When the (121) orthorhombic BeIr$_{2}$O$_{4}$ surface in Pnma, #62 is calculated with r²SCAN, the E$_{vac}$ − E$_{F}$ is 5.4 eV.
We ran r²SCAN on a neutral O-site vacancy in monoclinic ordered CaHf$_{0.5}$Zr$_{0.5}$O$_{3}$ in P2$_{1}$/c, #14 (under oxygen-rich conditions) and found that its formation energy is 7.2 eV.
When tetragonal AgBeKS$_{4}$Si in I$\bar{4}$, #82 is calculated with r²SCAN, the density is 3.15 g/cm^3 and the cohesive energy E$_{c}$ is 3.91 eV atom⁻¹.
We ran r²SCAN on the (100) cubic NiSiTe surface in P2$_{1}$3, #198 (remark: on (100), next to Ni) and found that its r²SCAN barrier height E$_{b}$ for dissociative chemisorption of gaseous H$_{2}$ is 0.36 eV and its r2SCAN transition-state energy for H$_{2}$ dissociation is 0.36 eV.
We ran r²SCAN on the (001) tetragonal Bi$_{20}$Cu$_{12}$KO$_{24}$Se$_{10}$Y$_{2}$ surface in P4mm, #99 (remark: on the K side of (001), next to Cu) and found that its r2SCAN transition-state energy for CO$_{2}$ dissociation is -0.20 eV.
We ran r²SCAN on the (100) tetragonal K$_{2}$PdS$_{12}$Si$_{5}$ surface in P4/n, #85 and found that its surface energy is 0.1 J/m^2.
When hexagonal C$_{2}$GaMn$_{3}$ in P6$_{3}$/mmc, #194 is calculated with r²SCAN, the mean atomic volume is 10 Å³/atom.
When orthorhombic ordered W$_{0.75}$Mo$_{0.25}$C in Fmm2, #42 is calculated with r²SCAN, the shear modulus of elasticity is 285 GPa and the elastic modulus is 689 GPa.
When Sr11Sb4Te5 in Cc is calculated with HSE, the calculated minimum direct energy gap is 2.09 eV and the calculated E$_{g}$^SOC is 1.89 eV.
We ran r²SCAN on the (110) orthorhombic Fe$_{2}$O$_{3}$ surface in Cmc2$_{1}$, #36 and found that its surface energy is 0.9 J/m^2. Measurements on Fe2O3 (haematite, R-3c) find a mean surface energy of 1.357 J/m² (surface free energy in vacuo).
When Ca2FeScO6 in P21/c is calculated with r²SCAN+U, the net magnetization is 0.0 Bohr magnetons per atom.
When rhombohedral ordered Sr$_{0.5}$Ca$_{0.5}$Te$_{0.5}$Se$_{0.5}$ in R3m, #160 is calculated with r²SCAN+rVV10, the shear modulus of elasticity is 28 GPa and the elastic modulus is 70 GPa.
When V5Ni2Ge in Pmm2 is calculated with r²SCAN, the shear modulus of elasticity is 101 GPa and the elastic modulus is 261 GPa.
We ran r²SCAN+rVV10 on trigonal Al$_{7}$Cr$_{3}$Te$_{14}$ in P$\bar{3}$, #147 (species: Te, start: crystal) (remark: the crystal is unstable) and found that its mean energy to give off all its Te as a solid is 0.66 eV per Te atom.
When a H interstitial defect in monoclinic Cs$_{2}$Se$_{3}$Si in C2/m, #12 is calculated with the study of a defect (r²SCAN+rVV10, against HSE06's band edges), the E$_{f}$(defect) at E$_{F}$ = (E$_{V}$ + E$_{C}$)/2 for the most favorable chemical potentials is 1.27 eV and the defect formation energy of interstitial hydrogen in the +1 charge state for E$_{F}$ at the top of the valence band is 0.29 eV.
When triclinic Ag$_{7}$In$_{7}$MnSe$_{4}$Te$_{12}$Zn in P1, #1 is calculated with r²SCAN+rVV10, the shear modulus of elasticity is 14 GPa and the elastic modulus is 38 GPa.
When monoclinic KLi$_{2}$O$_{12}$Si$_{4}$Ta in C2, #5 is calculated with r²SCAN, the density is 3.80 g/cm^3 and the cohesive energy E$_{c}$ is 6.15 eV atom⁻¹.
When CsNaSbClF6 in Cmc21 is calculated with r²SCAN, the stabilization energy due to electron self-trapping is 1.26 eV, the separation between the self-trapped electron level and the bottom of the conduction band is 3.07 eV and the electron self-trapping energy at a metal or metalloid site is 1.26 eV.
We ran r²SCAN on monoclinic Al$_{2}$Au$_{6}$Mn in C2/m, #12 and found that its density is 14.37 g/cm^3, its decomposition energy (negative if stable) is 5 meV/atom, its cohesive energy E$_{c}$ is 3.75 eV atom⁻¹ and its DOS at the Fermi level is 0.27 per eV per atom.
We ran r²SCAN on a neutral Ga-site vacancy in tetragonal AgGa$_{2}$Hf$_{7}$ in P4/mmm, #123 (under gallium-rich conditions) and found that its formation energy is 3.7 eV.
We ran r²SCAN+rVV10 on the (111) tetragonal Mg$_{34}$SiTe$_{36}$ surface in P$\bar{4}$m2, #115 (remark: may be polar) and found that its surface energy is 0.5 J/m^2.
We ran r²SCAN on triclinic ordered TiGe$_{0.25}$Si$_{1.75}$ in P$\bar{1}$, #2 and found that its γ (most stable face and termination) is 1.31 J/m^2, its work function of the most stable termination of the lowest-energy surface is 4.17 eV and its plan-view Si share of the lowest-surface-energy plane is 2 %.
When the (100) surface of Ru2ZrAl in P4/mmm is calculated with r²SCAN, the surface energy is 2.4 J/m^2.
When NdLuO3 in Pnma is calculated with r²SCAN, the heat of formation is -3.7 eV atom⁻¹.
We ran HSE06+D3 on orthorhombic FH$_{5}$In$_{3}$O$_{8}$Tl in Pmn2$_{1}$, #31 and found that its mean atomic volume is 10 Å³/atom.
When monoclinic GeO$_{5}$SrZr in C2/c, #15 is calculated with r²SCAN, the stabilization energy due to electron self-trapping is 0.20 eV, the separation between the self-trapped electron level and the bottom of the conduction band is 2.01 eV and the electron self-trapping energy at a metal or metalloid site is 0.20 eV.
When orthorhombic AgPo$_{3}$RbTh in Cmcm, #63 is calculated with r²SCAN+rVV10, the heat of formation is -0.9 eV atom⁻¹.
We ran r²SCAN on orthorhombic CaSnSr in Pnma, #62 and found that its bulk elastic modulus is 32 GPa.
We ran HSE on orthorhombic BaO$_{4}$Sm$_{2}$ in Pnma, #62 (remark: 4f levels left out) and found that its calculated energy band gap is 4.6 eV.
When TiRuCl7 in Pnn2 is calculated with r²SCAN (remark: the magnetic order is undecided), the net magnetization is 0.1 Bohr magnetons per atom.
When triclinic Mo$_{2}$O$_{36}$Sc$_{17}$TaTc in P1, #1 is calculated with r²SCAN, the mean atomic volume is 11 Å³/atom.
We ran r²SCAN+D4 on monoclinic Au$_{2}$O$_{6}$Te in P2$_{1}$/c, #14 and found that its net magnetization is 0.0 Bohr magnetons per atom.